With r²SCAN+rVV10, we obtain for the reaction Si-H* + MoCl5 → Si-MoCl4* + HCl on OH/H-terminated Si(100)-(2×1) (one of each per dimer, all OH on the same side of the dimer row) (1.18 nm² cell) a d(Mo–Si) of the new bond in the product of 2.49 Å.

Calculations on the reaction Si-H* + MoCl5 → Si-MoCl4* + HCl on H-terminated Si0.5Ge0.5(100)-(2×1) (one H per dimer atom) (1.22 nm² cell) with r²SCAN+rVV10 (remark: one random arrangement of the alloy) yield a d(Mo–Si) of the new bond in the product of 2.47 Å.